Calculated properties

monoclinic Ga8N3P3Sb2 (No. 6), neutral Li_i, 32-atom supercell, referenced to the pure elements; SCAN+rVV10 (remark: doubtful: it includes the strain energy of another functional's geometry); defect formation enthalpy ΔH_f: -0.9 eV
ScInGa2N4 (C2/m), neutral N vacancy (next to 3 Ga, 1 In and 2 Sc), 32-atom cell, from the pure elements; PET-OMat-S (machine-learned potential); defect formation enthalpy ΔH_f: 2.1 eV
orthorhombic MnAu14Ge (manganese gold germanide) (No. 38), neutral Mn_i, 32-atom supercell, referenced to the pure elements; GGA-PBEsol; defect formation enthalpy ΔH_f: 2.0 eV
orthorhombic Ta-Ru-Pt-Pd compound TaRuPtPd (No. 47), neutral O_i, 32-atom supercell, referenced to the pure elements; MACE-MPA-0 (machine-learned potential); defect formation enthalpy ΔH_f: 0.1 eV
Ag12InSn3 (P4/mmm), neutral Sn interstitial, 32-atom cell, from the pure elements; PET-OMat-S (machine-learned potential); defect formation enthalpy ΔH_f: 2.4 eV
monoclinic Hf-Co-Zn compound HfCo4Zn8 (No. 12), neutral V_Zn (14-fold site), 26-atom supercell, referenced to the pure elements; SevenNet-l3i5 (machine-learned potential); defect formation enthalpy ΔH_f: 1.0 eV
hexagonal Sr-La-In compound SrLaIn (No. 194), neutral La_In, 36-atom supercell, referenced to the pure elements; PBEsol+D3(BJ) (remark: doubtful: it includes the strain energy of another functional's geometry); defect formation enthalpy ΔH_f: 2.4 eV
monoclinic In3GaAl2Sb6 (indium gallium aluminum antimonide) (No. 3), neutral V_In (site 1 of 2), 24-atom supercell, referenced to the pure elements; PET-OMAD-S (machine-learned potential); defect formation enthalpy ΔH_f: 2.2 eV
hexagonal Ca2NCl (No. 194), neutral V_Cl, 32-atom supercell, referenced to the pure elements; HSE06 hybrid DFT (remark: doubtful: it includes the strain energy of another functional's geometry); defect formation enthalpy ΔH_f: 4.6 eV
Zr5P2Se4 (C2/m), neutral Se vacancy (6-fold site), 33-atom cell, from the pure elements; r2SCAN+D3(BJ); defect formation enthalpy ΔH_f: 4.7 eV
orthorhombic Ba5Ga2Sb (barium gallium antimonide) (No. 69), neutral V_Ga (site 2 of 2), 32-atom supercell, referenced to the pure elements; PET-MAD-S 1.6 (machine-learned potential) (remark: doubtful: it relaxed to a cell whose proportions differ from the given one's by over 8%); defect formation enthalpy ΔH_f: 1.6 eV
orthorhombic Zr-Ti-Zn compound Zr5TiZn6 (No. 65), neutral V_Zr (site 3 of 3), 36-atom supercell, referenced to the pure elements; DFT-LDA (remark: doubtful: it includes the strain energy of another functional's geometry); defect formation enthalpy ΔH_f: 2.4 eV
tetragonal Ca2Pt4NiGe3 (calcium platinum nickel germanide) (No. 115), neutral H_i, 30-atom supercell, referenced to the pure elements; r2SCAN+SOC (remark: doubtful: it includes the strain energy of another functional's geometry); defect formation enthalpy ΔH_f: 0.0 eV
cubic Hf-Pt-Sn compound Hf6PtSn (No. 200), neutral V_Pt, 32-atom supercell, referenced to the pure elements; GGA-PBEsol; defect formation enthalpy ΔH_f: 5.2 eV
SrLa2Ag2Al7 (C2/m), neutral H interstitial, 36-atom cell, from the pure elements; r2SCAN+SOC; defect formation enthalpy ΔH_f: 0.1 eV
tetragonal Ba2PdAg3Sb4 (barium palladium silver antimonide) (No. 115), neutral H_i, 30-atom supercell, referenced to the pure elements; HSE06 hybrid DFT (remark: doubtful: it includes the strain energy of another functional's geometry); defect formation enthalpy ΔH_f: 0.3 eV
Sc3GaAl2N6 (P-3m1), neutral Sc-on-Ga antisite, 48-atom cell, from the pure elements; r2SCAN meta-GGA; defect formation enthalpy ΔH_f: -3.6 eV
monoclinic Cd2Zn3S2Se3 (No. 8), neutral V_Zn (next to 3 S and 1 Se), 30-atom supercell, referenced to the pure elements; GGA-PBEsol; defect formation enthalpy ΔH_f: 3.6 eV
cubic Ti-W compound TiW7 (No. 229), neutral V_W (next to 2 Ti and 6 W), 32-atom supercell, W-rich conditions; HSE06 hybrid DFT (remark: doubtful: it includes the strain energy of another functional's geometry); defect formation enthalpy ΔH_f: 4.4 eV
monoclinic Zr2NiS4 (zirconium nickel sulfide) (No. 8), neutral Zr_Ni, 35-atom supercell, referenced to the pure elements; GAM (remark: doubtful: it includes the strain energy of another functional's geometry); defect formation enthalpy ΔH_f: 0.6 eV
hexagonal ScHfN2 (scandium hafnium nitride) (No. 194), neutral V_N, 32-atom supercell, referenced to the pure elements; HSE06 hybrid DFT (remark: doubtful: it includes the strain energy of another functional's geometry); defect formation enthalpy ΔH_f: 3.8 eV
orthorhombic Pb8S7Se (No. 65), neutral Pb_i, 32-atom supercell, referenced to the pure elements; PET-OMat-S (machine-learned potential); defect formation enthalpy ΔH_f: 2.6 eV
monoclinic Y4BiAsTe2 (No. 10), neutral V_As, 32-atom supercell, referenced to the pure elements; r2SCAN meta-GGA; defect formation enthalpy ΔH_f: 4.8 eV
tetragonal Sc-Pd-Ga compound Sc5PdGa4 (No. 123), neutral Sc_Pd, 40-atom supercell, referenced to the pure elements; GGA-PBEsol; defect formation enthalpy ΔH_f: 2.5 eV
rhombohedral Ba3Cu3Si2 (barium copper silicide) (No. 166), neutral Cu_Si, 32-atom supercell, referenced to the pure elements; GGA-PBEsol; defect formation enthalpy ΔH_f: 1.8 eV
ZrMn2B2 (I4/mmm), neutral Zr vacancy, 25-atom cell, from the pure elements; r2SCAN meta-GGA; defect formation enthalpy ΔH_f: 5.9 eV
tetragonal Ba-Pd-Zn-Ga compound Ba2Pd4Zn3Ga (No. 115), neutral Ga_Zn (4-fold site), 30-atom supercell, referenced to the pure elements; HSE06 hybrid DFT (remark: doubtful: it includes the strain energy of another functional's geometry); defect formation enthalpy ΔH_f: -0.3 eV
monoclinic PdSe6Cl2 (No. 14), neutral V_Pd, 36-atom supercell, referenced to the pure elements; MS-B86bl (remark: doubtful: it includes the strain energy of another functional's geometry); defect formation enthalpy ΔH_f: 2.0 eV
orthorhombic Ba2Au3Ge (barium gold germanide) (No. 25), neutral V_Au (next to 1 Au and 2 Ge), 24-atom supercell, referenced to the pure elements; r2SCAN+D3(BJ); defect formation enthalpy ΔH_f: 1.3 eV
Nb2CSe2 (P-3m1), neutral Nb interstitial, 35-atom cell, from the pure elements; rVV10 (remark: doubtful); defect formation enthalpy ΔH_f: 1.6 eV
monoclinic In2Al3P4Sb (No. 8), neutral H_i, 30-atom supercell, referenced to the pure elements; HSE06 hybrid DFT (remark: doubtful: it includes the strain energy of another functional's geometry); defect formation enthalpy ΔH_f: 2.1 eV
tetragonal Fe-Pd compound FePd8 (No. 139), neutral V_Pd (next to 1 Fe and 11 Pd), 27-atom supercell, Fe-rich conditions; GGA-PBEsol; defect formation enthalpy ΔH_f: 1.6 eV